ωB97M-V/SMD//B3LYP-D4 with no outer waters predicts that the aqueous conversion of [Y(H2O)8]³⁺ (square antiprismatic, singlet) to [Y(H2O)9]³⁺ (tricapped trigonal prismatic, singlet) (balanced by liquid water) (remark: not checked against measurements) has a change in standard Gibbs free energy at 25 °C of 13.3 kJ/mol. r2SCAN-D4/SMD//B3LYP-D4 with no outer waters gives the aqueous conversion of [Co(CO3)(H2O)4] (distorted octahedral, quartet, ligand bound by 2 O) to [Co(CO3)(H2O)5] (octahedral, quartet, ligand bound by 1 O) (balanced by liquid water; ligand, in any protonation state: carbonate) (remark: not checked against measurements) a change in standard Gibbs free energy at 25 °C of 9.0 kJ/mol. LC-ωPBE-D3(BJ)/SMD//B3LYP-D4 with no outer waters gives the aqueous conversion of [TaO(C3H2O4)(OH)2(H2O)]⁻ (distorted octahedral, singlet, ligand bound by 2 carboxyl O) to [Ta(C3H2O4)(OH)4]⁻ (octahedral, singlet, ligand bound by 2 carboxyl O) (balanced by liquid water; ligand, in any protonation state: malonate) (remark: not checked against measurements) a change in standard Gibbs free energy at 25 °C of -7.3 kJ/mol. ωB97M-V/SMD//B3LYP-D4 with no outer waters gives the aqueous conversion of [CoF4(OH)(H2O)]²⁻ (octahedral, singlet) to [CoF4(OH)]²⁻ (trigonal bipyramidal, quintet) (H₂O(l) used to balance the equation) (remark: not checked against measurements) a change in standard Gibbs free energy at 25 °C of -21.9 kJ/mol. r2SCAN-D4/SMD//B3LYP-D4 with no outer waters predicts that the aqueous conversion of [Mn(HO2)2(H2O)4] (octahedral, sextet, ligand bound by 2 O, protonated at O ×2) to [Mn(HO2)(H2O2)(OH)(H2O)2] (trigonal bipyramidal, sextet, ligand bound by 1 O and 1 OH, protonated at O ×2 and coordinated O) (balanced by liquid water; ligand, in any protonation state: peroxide) (remark: not checked against measurements) has a change in standard Gibbs free energy at 25 °C of 4.9 kJ/mol. ωB97M-V/SMD//B3LYP-D4 with no outer waters predicts that the aqueous conversion of [Co(C2H3O3)(H2O)4]⁺ (octahedral, quartet, ligand bound by 1 alcohol OH and 1 carboxyl O, protonated at coordinated alcohol O) to [Co(C2H3O3)(H2O)3]⁺ (trigonal bipyramidal, quartet, ligand bound by 1 alcohol OH and 1 carboxyl O, protonated at coordinated alcohol O) (balanced by liquid water; ligand, in any protonation state: glycolate) (remark: not checked against measurements) has a change in standard Gibbs free energy at 25 °C of 17.8 kJ/mol. ωB97M-V/SMD//B3LYP-D4 with no outer waters gives the aqueous conversion of [Mn(C6H4O2)(H2O)4] (octahedral, sextet, ligand bound by 2 phenolic O) to [Mn(C6H4O2)(H2O)3] (trigonal bipyramidal, sextet, ligand bound by 2 phenolic O) (balanced by liquid water; ligand, in any protonation state: catecholate) (remark: not checked against measurements) a change in standard Gibbs free energy at 25 °C of 4.7 kJ/mol. r2SCAN-D4/SMD//B3LYP-D4 with no outer waters gives the aqueous conversion of [Al(NO3)(OH)(H2O)4]⁺ (octahedral, singlet, ligand bound by 1 O) to [Al(NO3)(OH)(H2O)3]⁺ (octahedral, singlet, ligand bound by 2 O) (balanced by liquid water; ligand, in any protonation state: nitrate) (remark: not checked against measurements) a change in standard Gibbs free energy at 25 °C of 12.4 kJ/mol. PBE0-D3(BJ)/SMD//B3LYP-D4 with no outer waters predicts that the aqueous conversion of [In(C6H12NO4)(H2O)3]²⁺ (capped octahedral, singlet, ligand bound by 2 alcohol OH, 1 amine N and 1 carboxyl O, protonated at coordinated alcohol O ×2) to [In(C6H12NO4)(H2O)2]²⁺ (octahedral, singlet, ligand bound by 2 alcohol OH, 1 amine N and 1 carboxyl O, protonated at coordinated alcohol O ×2) (balanced by liquid water; ligand, in any protonation state: bicinate) (remark: not checked against measurements) has a change in standard Gibbs free energy at 25 °C of 9.4 kJ/mol. ωB97M-V/SMD//B3LYP-D4 with no outer waters predicts that the aqueous conversion of [Pb(OH)2(H2O)2] (distorted seesaw, singlet) to [Pb(OH)2] (bent, singlet) (H₂O(l) used to balance the equation) (remark: not checked against measurements) has a change in standard Gibbs free energy at 25 °C of -6.0 kJ/mol. LC-ωPBE-D3(BJ)/SMD//B3LYP-D4 with no outer waters gives the aqueous conversion of [Y(C3H2O4)(H2O)5]⁺ (capped trigonal prismatic, singlet, ligand bound by 2 carboxyl O) to [Y(C3H2O4)(H2O)7]⁺ (square antiprismatic, singlet, ligand bound by 1 carboxyl O) (balanced by liquid water; ligand, in any protonation state: malonate) (remark: not checked against measurements) a change in standard Gibbs free energy at 25 °C of 23.4 kJ/mol. r2SCAN-D4/SMD//B3LYP-D4 with no outer waters predicts that the aqueous conversion of [ZrF(H2O)7]³⁺ (dodecahedral, singlet) to [ZrF(H2O)6]³⁺ (capped octahedral, singlet) (H₂O(l) used to balance the equation) (remark: not checked against measurements) has a change in standard Gibbs free energy at 25 °C of 11.4 kJ/mol. ωB97M-V/SMD//B3LYP-D4 with no outer waters predicts that the reaction [SnF₂(OH)₃(H₂O)]⁻ (octahedral, singlet) → [SnF₂(OH)₃]⁻ (trigonal bipyramidal, singlet) in water (H₂O(l) used to balance the equation) (remark: not checked against measurements) has a change in standard Gibbs free energy at 25 °C of 1.9 kJ/mol. r2SCAN-D4/SMD//B3LYP-D4 with no outer waters predicts that the aqueous conversion of [Zn(CHN4)(H2O)5]⁺ (octahedral, singlet, ligand bound by 1 ring N) to [Zn(CHN4)(H2O)4]⁺ (trigonal bipyramidal, singlet, ligand bound by 1 ring N) (balanced by liquid water; ligand, in any protonation state: tetrazolate) (remark: not checked against measurements) has a change in standard Gibbs free energy at 25 °C of 4.7 kJ/mol. r2SCAN-D4/SMD//B3LYP-D4 with no outer waters gives the aqueous conversion of [Ti(C3H6NO3)(OH)3(H2O)] (distorted octahedral, singlet, ligand bound by 1 amine N and 1 carboxyl O, protonated at alcohol O) to [Ti(C3H5NO3)(OH)2(H2O)] (octahedral, singlet, ligand bound by 1 alcohol O, 1 amine N and 1 carboxyl O) (balanced by liquid water; ligand, in any protonation state: L-serinate) (remark: not checked against measurements) a change in standard Gibbs free energy at 25 °C of 0.6 kJ/mol. PBE0-D3(BJ)/SMD//B3LYP-D4 with no outer waters predicts that the aqueous conversion of [Mn(HO2)2(H2O)4]⁺ (octahedral, quintet, ligand bound by 2 O, protonated at O ×2) to [Mn(HO2)2(H2O)3]⁺ (square pyramidal, quintet, ligand bound by 2 O, protonated at O ×2) (balanced by liquid water; ligand, in any protonation state: peroxide) (remark: not checked against measurements) has a change in standard Gibbs free energy at 25 °C of 11.2 kJ/mol.